Simulation summary

rev-vdW-DF2//r²SCAN+rVV10 run on Pd(111) at a terrace loading of 1.0 F/nm², etch step *Pd + *F → PdF(g) (the Pd is an adatom, and takes F from the terrace), cell area 1.05 nm² (remark: not checked against measurements; a higher saddle may lie on the way; its electronic state is in doubt) finished: activation energy barrier = 0.05 eV, reverse barrier from the adsorbed products = 0.26 eV
rev-vdW-DF2 run on hydroxylated (101) face of α-cristobalite SiO₂ with 4.9 OH nm⁻² present as single silanols, band of the Hf-Cl stretch of Cl bonded to Hf (2 modes per cell) at the reacting site after the step O-HfCl3* + H2Se → O-HfCl2(SeH)* + HCl (earlier: HfCl4 binds at O-H and loses Cl as HCl), simulation cell of 1.6 nm² (remark: the product may have lower forms) finished: mean internuclear distance r of the bonds taking part in the stretch = 2.350 angstrom